Calculated properties

Task: estimate the r2SCAN+rVV10 result for chalcopyrite magnesium silicon diphosphide.
Answer: G-modulus 37 GPa and Young's modulus 96 GPa

Task: estimate the r2SCAN+rVV10 result for orthorhombic B2Ga2O7Sr [Cmcm].
Answer: G-modulus 40 GPa and Young's modulus 105 GPa

Q: What does GGA-PBEsol give for orthorhombic NbTaW [Fmm2]?
A: The G-modulus is 64 GPa and the Young's modulus is 175 GPa.
Experimentally, NbTaW (bcc, Im-3m) has a Young's modulus of 316.7 GPa (film, nanoindentation).

Q: What does r2SCAN meta-GGA give for tetragonal Co2Sn2Th [P4/nmm]?
A: The G-modulus is 39 GPa and the Young's modulus is 103 GPa.